| Crystal | Case | Functional | Remark | Result |
|---|---|---|---|---|
| non-crystalline InGaZnO4 formed by cooling at 3 kelvin per picosecond | Ga atom (bonded to 5 O at 1.83 to 2.23 Å), quenched structure 7, no defects | r2SCAN | such values missed their lab check; a learned potential made the glass | quadrupole coupling C_Q of ⁷¹Ga -22.9 MHz; field-gradient asymmetry η 0.61 |
| In-Ga-O in the amorphous phase (In:Ga at. ratio 1:1) | Ga atom (bonded to 4 O; to 5 O without the defect; 2.38 Å from the defect) at interstitial H (charge +1; as a hydroxyl; nearest metals Ga at 2.4 Å, In at 2.7 Å, In at 2.8 Å, Ga at 3.1 Å and Ga at 3.3 Å) | r2SCAN | such values missed their lab check; a learned potential made the glass | quadrupole coupling C_Q of ⁷¹Ga -15.2 MHz; field-gradient asymmetry η 0.11 |
| non-crystalline In–Ga–Zn oxide with [In]:[Ga]:[Zn] = 1:2:1 | Ga atom (bonded to 4 O and 1 H; to 4 O without the defect; 1.75 Å from the defect) at an O vacancy holding one H (charge -1; as H on metal; the missing O was bonded to 1 In, 2 Ga and 1 Zn; nearest metals Ga at 1.8 Å, In at 2.0 Å, In at 2.2 Å, Zn at 2.5 Å and In at 3.2 Å) | LAK on r²SCAN geometries | such values missed their lab check; a learned potential made the glass; the structure isn't a minimum in HSE06; metals trap two of the electrons, and in HSE06 such forms are almost never as stable as charge +1 | quadrupole coupling C_Q of ⁷¹Ga 11.8 MHz |
| non-crystalline In–Ga–Zn oxide with [In]:[Ga]:[Zn] = 5:1:3 | Ga atom (bonded to 4 O; 3.78 Å from the defect) at an O vacancy holding one H (charge +1; as H on metal; the missing O was bonded to 3 In and 1 Zn; nearest metals Zn at 1.8 Å, In at 2.2 Å, In at 2.3 Å, In at 2.5 Å and In at 3.6 Å) | LAK on r²SCAN geometries | such values missed their lab check; a learned potential made the glass | quadrupole coupling C_Q of ⁷¹Ga 14.9 MHz |